r2SCAN predicts that MnPd$_{3}$Zr$_{4}$ (space group No. 123) has a largest spin moment within a sphere of 3.48 μB.